BN (space group F-43m), B on N's site, charge +1, spin 1/2, about Cs symmetry, nucleus: B with 3 B at 1.60 to 1.73 Å, part of the defect and with the most spin; HSE06 hybrid DFT (remark: the ground state is unsure; the sign means little, as η is near 1); boron-11 quadrupole coupling constant (QCC) -5.77 MHz; electric field gradient asymmetry parameter 0.97
a-InGaO (In:Ga = 2:1), O atom (neighbours Ga at 1.85 Å (which has 4 O), In at 2.19 Å (5 O), In at 2.20 Å (6 O), In at 2.39 Å (6 O); 2.52 Å from the defect) at an O vacancy (charge +2; the missing O was bonded to 3 In; nearest metals In at 1.8 Å, In at 2.1 Å, In at 2.5 Å, In at 3.3 Å and Ga at 3.3 Å); LAK with a full core hole on r2SCAN geometries (remark: such values missed their lab check; a learned potential made the glass; includes a lasting rearrangement of the glass); chemical shift of the O K absorption edge onset vs. the same atom with the defect absent -0.05 eV; O K-edge XANES centroid shift (same atom, with defect minus without) -0.08 eV
isolated slab with 5 metal-atom layers built from bulk P42/nmc Hf₀.₅Zr₀.₅O₂ in the (101) orientation, cations ordered in alternating Hf and Zr planes, 3 H₂O added to each face of the 45 Å² surface cell, Miller indices for a 3.6 × 3.6 × 5.2 Å cell; one-shot HSE06 on r2SCAN+rVV10 orbitals and geometries (remark: not checked against measurements; it may have no barrier to the lower form; sensitive to the arrangement of H; only metastable; the k-mesh can miss a band edge); χ (surface with lower E_vac) 0.96 eV
Ru(0001) slab with an ordered (2×2) overlayer of O adatoms in threefold hcp positions (¼ monolayer), C atom (bonded to 2 H and 2 C; one of 2 alike) of intact adsorbed (benzene)(1,3-cyclohexadiene)ruthenium, surface coverage 0.99 nm⁻²; r2SCAN on r2SCAN+rVV10 geometries (remark: partly dissociated, with a bond stretched by over 18%; at best metastable, as a reacted form is lower); initial-state Bader charge of C (no core hole) 0.03 e; Bader electrons gained by the adsorbate upon core-hole creation (overestimates the charge transfer) 0.70
Pca2_1 ZrO₂ (001) slab in vacuum (6 cation layers), Ps ∥ c, 1×2, 2 OH⁻ added on the face the polarization points toward and 2 H⁺ on the opposite face, 1 Ta for Zr with 1 N for O per 53 Å² cell, dopants in the middle of the film; r2SCAN+rVV10 (remark: not checked against measurements); Ta substitution energy, monoclinic TaON in, monoclinic ZrO₂ out 0.484 eV per Ta
TiN(100) with Si in place of one Ti atom 4.2 Å below the surface; rev-vdW-DF2 (remark: run without spin, though it may be magnetic); z(Si) − z(top atoms of clean surface) -4.31 Å; off-centre displacement of the silicon atom 0.07 Å; Si–N nearest-neighbour distance 1.91 Å; QTAIM charge of Si 2.86 e; max. host atom displacement 0.17 Å
reaction 50/3 CuAl2(s) + [Cu(Me-amd)]2(g) → 8/3 Al4C3(s) + 56/3 CuAl(s) + 4 AlN(s) + 9 H2(g), Me-amd: N,N'-dimethylacetamidinate; RPBE//rev-vdW-DF2 (remark: this method missed its lab check, putting depositions too far uphill); Gibbs free energy change at 200 °C for gaseous reactants and products each at 1 bar -14.93 eV; Gibbs free energy change at 300 °C for gaseous reactants and products each at 1 bar -15.54 eV; Gibbs free energy change at 400 °C for gaseous reactants and products each at 1 bar -16.17 eV
amorphous InGaZnO₄ with a surface OH density of 6.9 nm⁻², band of the Si-Cl stretch of Cl bonded to Si (the lower in wavenumber of 2 such; one mode per cell) at the reacting site after the step O-Si(SiCl3)Cl2* + H2O → O-Si(SiCl3)Cl(OH)* + HCl (earlier: Si2Cl6 binds at O-H and loses Cl as HCl; SiCl3 = trichlorosilyl), 1.2 nm² surface cell; DFT (PBEsol) (remark: not checked against measurements; one small patch, and a learned potential made the glass; another conformer than in r2SCAN+rVV10; the product may have lower forms; rough, from few k-points); sum of the two in-plane components of the infrared intensity per cell 84 km/mol
(2×1)-reconstructed Ge(100) surface with each dimer atom capped by a single Br, etch step (*Ge)2(*GeBr)GeBr + HF(g) → (*Ge)2GeBrF + *GeHBr (HF breaking the Ge-Ge dimer bond), cell area 1.28 nm²; transition-state theory on rev-vdW-DF2//r2SCAN+rVV10 (remark: r2SCAN+rVV10 missed its lab check on barriers); log10(r/s⁻¹) for barrier crossing per vacant site from the gas at 1 Torr and 25 °C -20.7; log10(r/s⁻¹) for barrier crossing per vacant site from the gas at 1 Torr and 250 °C -10.6; log10(r/s⁻¹) for barrier crossing per vacant site from the gas at 1 Torr and 600 °C -5.1; log₁₀[k(25 °C)/s⁻¹] for reaction from the adsorbed complex -14.2; log₁₀[k(250 °C)/s⁻¹] for reaction from the adsorbed complex -2.7
corundum (Al₂O₃), defect pair of Hf incorporated on the Al sublattice and an Al-site vacancy, spin-2 center in the +2 charge state, symmetry close to C1; PBEsol on HSE06 geometries (remark: the ground state is unsure); total aluminum spin population -0.03 electrons; total hafnium spin population 0.00 electrons; total oxygen spin population 4.03 electrons
rutile SnO₂ (space group #136), defect pair of Ga incorporated on the Sn sublattice and an O-site vacancy, charge +2, spin 1/2, about Cs symmetry, nucleus: O with 1 Ga at 2.19 Å and 2 Sn at 2.20 to 2.21 Å, with the most spin; r2SCAN on HSE06 geometries (remark: in a test radical the isotropic part was over 25% off the all-electron value); ¹⁷O Fermi contact term -92.0 MHz; ¹⁷O anisotropic hfi parameter (A∥ − a)/2 -113 MHz
Ge dangling bond backed by two Si and one Ge near the interface of SiO₂ on relaxed Si₀.₇₅Ge₀.₂₅(001), 0.9 Å into the Si0.75Ge0.25 from interface 1, total charge 0, reaction: Ge• + HCl → Ge-Cl + H; r2SCAN+rVV10 (remark: one path at one site in one model; the released atom ends up bonded, not free; an end point may not be fully relaxed; more than one step, with one saddle converged; the path dips below its end; the products have a lower arrangement; not checked against measurements); reverse activation energy 0.46 eV
a-InGaO (In:Ga = 1:2), O atom (bonded to 1 In and 2 Ga; 3.53 Å from the defect) at an O vacancy holding one H (charge +1; as H on metal; the missing O was bonded to 1 In and 2 Ga; nearest metals Ga at 1.8 Å, Ga at 1.9 Å, In at 2.1 Å, Ga at 3.0 Å and Ga at 3.3 Å); LAK on r2SCAN geometries (remark: such values missed their lab check; a learned potential made the glass); NQCC C_Q for ¹⁷O 4.93 MHz
monoclinic HfO₂, defect pair of N incorporated on the O sublattice and Sc incorporated on the Hf sublattice, charge -1, spin 1/2, on the O site with 4 Hf at a mean 2.20 Å, about C1 symmetry, nucleus: O with 3 Hf at 2.11 to 2.23 Å and 1 Sc at 2.22 Å, 2.75 Å from the atom with the most spin; r2SCAN on HSE06 geometries (remark: this charge is never the stable one; in a test radical the isotropic part was over 25% off the all-electron value); ¹⁷O Fermi contact term -10.5 MHz; ¹⁷O anisotropic hfi parameter (A∥ − a)/2 -5.29 MHz
[Pb(C₅H₇O₂)(H₂O)₃]⁺(aq) ⇌ [Pb(C₅H₇O₂)(OH)](aq) + 2 H₂O + H⁺(aq), ligand, in any protonation state: acetylacetonate; r2SCAN-D4/SMD//B3LYP-D4 with 12 explicit outer waters (remark: the same calculation in ωB97M-V/SMD missed its lab check; the method's mean absolute error on like measurements is 2.6 log units); pKa value at 25 °C 6.5
TiAlN₂ (space group #141), B interstitial migration, kick-out of N by B, fastest direction, within the (001) plane; PBEsol + harmonic transition-state theory on rescaled r2SCAN geometries and vibrations (remark: not checked against measurements; most of the impurity would be trapped at vacancies, so a measured diffusivity would be lower); log10 of the diffusion coefficient in m²/s at 100 °C -20.8; log10 of the diffusion coefficient in m²/s at 400 °C -14.3; log10 of the diffusion coefficient in m²/s at 800 °C -11.3; diffusion E_a (local Arrhenius slope, 400 °C) 1.09 eV; common logarithm of the diffusion frequency factor D₀ in m²/s at 400 °C -6.2